Within DFT (r2SCAN), orthorhombic intermetallic LaAuGa2Al [Imm2] is found to have a K0 of 91 GPa.